r2SCAN + SOC gives CH7F5N6O2S [P-1] a valence-band spin splitting of 0.00 meV, a VB spin-splitting coefficient α of 0.00 eV Å, a CB spin splitting of 0.00 meV and a spin-splitting coefficient αCB of 0.00 eV Å. r2SCAN + SOC predicts that Cs2Sc2ZrSe6 [C2/m] has a valence-band spin splitting of 0.00 meV, a VB spin-splitting coefficient α of 0.00 eV Å, a CB spin splitting of 0.00 meV and a spin-splitting coefficient αCB of 0.00 eV Å. r2SCAN + SOC predicts that C11H7ClN4O [P-1] has a valence-band spin splitting of 0.00 meV, a VB spin-splitting coefficient α of 0.00 eV Å, a CB spin splitting of 0.00 meV and a spin-splitting coefficient αCB of 0.00 eV Å. r2SCAN + SOC predicts that K8Cr4UO24N2 [P-1] has a valence-band spin splitting of 0.00 meV, a VB spin-splitting coefficient α of 0.00 eV Å, a CB spin splitting of 0.00 meV and a spin-splitting coefficient αCB of 0.00 eV Å. r2SCAN + SOC gives C14H8N2 [P21/c] a valence-band spin splitting of 0.00 meV, a VB spin-splitting coefficient α of 0.00 eV Å, a CB spin splitting of 0.00 meV and a spin-splitting coefficient αCB of 0.00 eV Å. r2SCAN + SOC gives Ti9Na2O19 [C2/m] a valence-band spin splitting of 0.00 meV, a VB spin-splitting coefficient α of 0.00 eV Å, a CB spin splitting of 0.00 meV and a spin-splitting coefficient αCB of 0.00 eV Å. r2SCAN + SOC predicts that KMg2ReN4 [Pmn21] has a valence-band spin splitting of 0.00 meV, a CB spin splitting of 6 meV and a spin-splitting coefficient αCB of 0.12 eV Å. r2SCAN + SOC gives Ba2Zn7F18 [P-1] a valence-band spin splitting of 0.00 meV, a VB spin-splitting coefficient α of 0.00 eV Å, a CB spin splitting of 0.00 meV and a spin-splitting coefficient αCB of 0.00 eV Å. r2SCAN + SOC gives Mg2Pd3O8 [C2/m] a valence-band spin splitting of 0.00 meV, a VB spin-splitting coefficient α of 0.00 eV Å, a CB spin splitting of 0.00 meV and a spin-splitting coefficient αCB of 0.00 eV Å. r2SCAN + SOC gives ThP2O6F2 [P-3m1] a valence-band spin splitting of 0.00 meV, a VB spin-splitting coefficient α of 0.00 eV Å, a CB spin splitting of 0.00 meV and a spin-splitting coefficient αCB of 0.00 eV Å. r2SCAN + SOC gives ZnLa2S4 [Pnma] a valence-band spin splitting of 0.00 meV, a VB spin-splitting coefficient α of 0.00 eV Å, a CB spin splitting of 0.00 meV and a spin-splitting coefficient αCB of 0.00 eV Å. r2SCAN + SOC gives MgRb2H2F2 [I4/mmm] a valence-band spin splitting of 0.00 meV, a VB spin-splitting coefficient α of 0.00 eV Å, a CB spin splitting of 0.00 meV and a spin-splitting coefficient αCB of 0.00 eV Å. r2SCAN + SOC predicts that HfRb2Br4F2 [C2/m] has a valence-band spin splitting of 0.00 meV, a VB spin-splitting coefficient α of 0.00 eV Å, a CB spin splitting of 0.00 meV and a spin-splitting coefficient αCB of 0.00 eV Å. r2SCAN + SOC predicts that CuCaAsO4 [Imma] has a valence-band spin splitting of 0.00 meV, a VB spin-splitting coefficient α of 0.00 eV Å, a CB spin splitting of 0.00 meV and a spin-splitting coefficient αCB of 0.00 eV Å. r2SCAN + SOC gives Mg3TiO8B2 [Pmc21] a valence-band spin splitting of 0.00 meV and a CB spin splitting of 0.00 meV. r2SCAN + SOC predicts that C18H28Br2O2 [P-1] has a valence-band spin splitting of 0.00 meV, a VB spin-splitting coefficient α of 0.00 eV Å, a CB spin splitting of 0.00 meV and a spin-splitting coefficient αCB of 0.00 eV Å. r2SCAN + SOC predicts that Sn2Ti3O10 [Cmm2] has a valence-band spin splitting of 0.00 meV and a CB spin splitting of 0.00 meV. r2SCAN + SOC predicts that Ruddlesden-Popper Zr2Ba3S7 [P42/mnm] has a valence-band spin splitting of 0.00 meV, a VB spin-splitting coefficient α of 0.00 eV Å, a CB spin splitting of 0.00 meV and a spin-splitting coefficient αCB of 0.00 eV Å. r2SCAN + SOC predicts that Sr3SiO [Imma] has a valence-band spin splitting of 0.00 meV, a VB spin-splitting coefficient α of 0.00 eV Å, a CB spin splitting of 0.00 meV and a spin-splitting coefficient αCB of 0.00 eV Å. r2SCAN + SOC gives MoO8P2 [P21/c] a valence-band spin splitting of 0.00 meV, a VB spin-splitting coefficient α of 0.00 eV Å, a CB spin splitting of 0.00 meV and a spin-splitting coefficient αCB of 0.00 eV Å. r2SCAN + SOC predicts that Cs5NbS4Br2 [Amm2] has a valence-band spin splitting of 3 meV and a CB spin splitting of 0.00 meV. r2SCAN + SOC gives TlSrVO4 [P212121] a valence-band spin splitting of 2 meV, a CB spin splitting of 30 meV and a spin-splitting coefficient αCB of 0.23 eV Å. r2SCAN + SOC predicts that La3AsTe6 [Cmc21] has a valence-band spin splitting of 47 meV, a VB spin-splitting coefficient α of 0.35 eV Å and a CB spin splitting of 0.00 meV. r2SCAN + SOC predicts that C16H24Br2O8 [P-1] has a valence-band spin splitting of 0.00 meV, a VB spin-splitting coefficient α of 0.00 eV Å, a CB spin splitting of 0.00 meV and a spin-splitting coefficient αCB of 0.00 eV Å. r2SCAN + SOC gives Ba2TiSe5 [P21/c] a valence-band spin splitting of 0.00 meV, a VB spin-splitting coefficient α of 0.00 eV Å, a CB spin splitting of 0.00 meV and a spin-splitting coefficient αCB of 0.00 eV Å. r2SCAN + SOC gives HgCu2SiTeS3 [Cm] a valence-band spin splitting of 4 meV, a CB spin splitting of 15 meV and a spin-splitting coefficient αCB of 0.69 eV Å. r2SCAN + SOC gives C12H24Br2CaN6O7 [C2] a valence-band spin splitting of 0.00 meV and a CB spin splitting of 1 meV. r2SCAN + SOC gives C15H15FN4O4 [P-1] a valence-band spin splitting of 0.00 meV, a VB spin-splitting coefficient α of 0.00 eV Å, a CB spin splitting of 0.00 meV and a spin-splitting coefficient αCB of 0.00 eV Å. r2SCAN + SOC gives CrMgCa2N4 [Pmn21] a valence-band spin splitting of 0.00 meV and a CB spin splitting of 0.00 meV. r2SCAN + SOC gives Sb2CNH3F14 [P21/m] a valence-band spin splitting of 0.00 meV, a VB spin-splitting coefficient α of 0.00 eV Å, a CB spin splitting of 0.00 meV and a spin-splitting coefficient αCB of 0.00 eV Å. r2SCAN + SOC predicts that CuLa2NaS4 [Cmcm] has a valence-band spin splitting of 0.00 meV, a VB spin-splitting coefficient α of 0.00 eV Å, a CB spin splitting of 0.00 meV and a spin-splitting coefficient αCB of 0.00 eV Å. r2SCAN + SOC gives C9H7NO4 [P21] a valence-band spin splitting of 0.00 meV and a CB spin splitting of 0.00 meV.